Simulation summary

According to DFT-PBE, CoRuMoNb (Pmmm, no. 47) (+1.2% biaxial strain parallel to (001)) (remark: doubtful) has a strain energy of 2.928 meV per atom. According to MACE-MPA-0 (machine-learned potential), MoW3Si8 (C2/m, no. 12) has a lowest zone-center optical phonon frequency (negative if imaginary) of 116.4 1/cm. According to PBE+D3(BJ), InCuBr4 (P3m1, no. 156) has a volume per atom of 25.9 A^3/atom. According to DFT-r2SCAN, Ga2BP3 (P3m1, no. 156) has a calculated E_g^dir of 1.167 eV. According to DFT-PBEsol, AlNi4Si (P-6m2, no. 187) has a volume per atom of 10.9 A^3/atom. According to DFT-PBEsol, CdVO3 (Cmcm) (started as Cmc21) has a formation enthalpy of -1.89 eV/atom. According to MACE-MPA-0 (machine-learned potential), YGdSi4 (I-4m2, no. 119) has a G_Hill of 36.18 GPa, a VRH Young's modulus of 95.62 GPa, a stiffness matrix element C11 of 109.4 GPa, a stiffness matrix element C12 of 72.60 GPa, a stiffness matrix element C13 of 74.02 GPa and a stiffness matrix element C33 of 152.8 GPa. At the PBE+D3(BJ) level, Sb4Se3SI4 (Pm) (+2% uniaxial strain along [100], other dimensions held) shows an electron effective mass m* of 0.31 m_e. At the PET-OMat-S (machine-learned potential) level, NbBGe2 (R3m, no. 160) (remark: without LO-TO splitting) shows a highest phonon wavenumber at q = 0 (without LO–TO splitting) of 493 1/cm. At the DFT-PBE level, ZrHfN2 (P4/mmm, no. 123) (+3% biaxial strain parallel to (001)) shows a density of states N(E) averaged over approximately E_F ± 0.2 eV of 0.329 states/eV per atom, an avg. Fermi velocity v_F of 9.767 10⁵ m/s, a strain energy of 37.68 meV per atom and a ⟨σ_∥⟩ (tension positive) of 15.42 GPa. At the WC level, Co6ZrGe6 (P6/mmm, no. 191) shows a density of states N(E) averaged over approximately E_F ± 0.4 eV of 0.766 states/eV per atom. According to PET-OMat-S (machine-learned potential), NiRhRu2 (Pmmm, no. 47) has a bulk modulus of 256 GPa.